r2SCAN+rVV10 with HSE06 band edges run on Tl(0001) on HfO2(210) (polar orthorhombic hafnia structure) finished: E_c − E_F at the interface = 2.25 eV
r²SCAN run on crystalline IrTa on amorphous Al2O3 with 2 O/nm² between them (remark: a learned potential made the glass; this method failed its lab check) finished: effective work function = 4.515 eV
r²SCAN run on Ru2Si contact to Si(111) finished: interfacial energy γ = 0.33 J/m^2
HSE06 run on film of tetragonal InGaSb2(001) [zincblende (100)] on cubic CdSe(100), fit 3 (remark: not checked against measurements) finished: ΔE_v (InGaSb2 relative to CdSe) = 1.35 eV, ΔE_c (InGaSb2 relative to CdSe) = 0.07 eV
r2SCAN+rVV10 with HSE06 band edges run on film of trigonal Te(10-10) on orthorhombic perovskite NaMgF3(001) finished: ΔE_v (Te relative to NaMgF3) = 5.55 eV, ΔE_c (Te relative to NaMgF3) = -3.64 eV
r2SCAN+rVV10 run on film of rhombohedral Ba2BiSbO6(11-20) on chalcopyrite CuAlTe2(110) finished: interface separation energy = 1.02 J/m^2, shortest interfacial contact distance = 1.72 Å, interfacial dipole energy = -0.25 eV
r2SCAN+rVV10 run on film of cubic CoSi(111) on tetragonal Hf2Ge(112) finished: interface separation energy = 4.06 J/m^2, shortest interfacial contact distance = 2.21 Å, interfacial contact potential = 1.36 eV
r2SCAN+rVV10 with HSE06 band edges run on monoclinic ScAl3N4(010) [wurtzite (11-20)] contacted by cubic RuAl(111) (remark: this method failed a lab check: a barrier's change between two metals on one substrate) finished: E_c − E_F at the interface = 2.49 eV, E_F − E_v at the interface = 2.55 eV
HSE06+SOC run on interface of CdSeTe (Te content 75%) with InSb, pseudomorphic on InSb(110) finished: ΔE_v (CdSe0.25Te0.75 relative to InSb) = -0.779 eV, calculated band gap E_g of CdSe0.25Te0.75 = 1.034 eV, calculated band gap E_g of InSb = 0.077 eV
HSE06+SOC run on interface of In0.3125Al0.5Ga0.1875As with AlAs, pseudomorphic on GaAs(001) finished: ΔE_c (AlAs relative to In0.3125Al0.5Ga0.1875As) = -0.092 eV, ΔE_v (In0.3125Al0.5Ga0.1875As relative to AlAs) = 0.404 eV, calculated band gap E_g of In0.3125Al0.5Ga0.1875As = 1.659 eV, calculated band gap E_g of AlAs = 1.971 eV
dielectric-dependent PBE0 run on film of amorphous B0.8Hf0.2O1.37N0.15 on monolayer WSe2 (remark: a learned potential made the glass; this method failed its lab check) finished: calculated insulator band gap = 7.993 eV
r2SCAN+rVV10 run on film of cubic LaSn3(100) on cubic RuGe(100) (remark: this method failed a lab check: work of separation) finished: interface separation energy = 2.75 J/m^2
HSE06+SOC run on InAs/In0.375Al0.625As0.25Sb0.75 on GaSb(110) finished: ΔE_c (In0.375Al0.625As0.25Sb0.75 relative to InAs) = 1.264 eV, ΔE_v (InAs relative to In0.375Al0.625As0.25Sb0.75) = -0.317 eV, calculated band gap E_g of InAs = 0.253 eV, calculated band gap E_g of In0.375Al0.625As0.25Sb0.75 = 1.201 eV
r2SCAN+rVV10 run on film of tetragonal LaOF(100) on bcc Ta(110) (remark: an idealized interface; this method failed its lab check) finished: static (relaxed-ion) inverse interfacial capacitance = -1.2 m²/F, extra SiO₂-equivalent thickness with electronic and lattice screening = -0.4 Å
r2SCAN+rVV10 run on C2/m CuAl(10-1) on Cmcm HfSi2(010) finished: interface separation energy = 2.99 J/m^2, shortest interfacial contact distance = 2.36 Å, interfacial contact potential = 0.10 eV
a dielectric-dependent hybrid+SOC run on interface of La0.5Bi0.5LuO3 with BaZr0.5Sn0.5O3, pseudomorphic on LaLuO3(001) (remark: this method failed a lab check: barrier for electrons) finished: ΔE_c (BaZr0.5Sn0.5O3 relative to La0.5Bi0.5LuO3) = 1.221 eV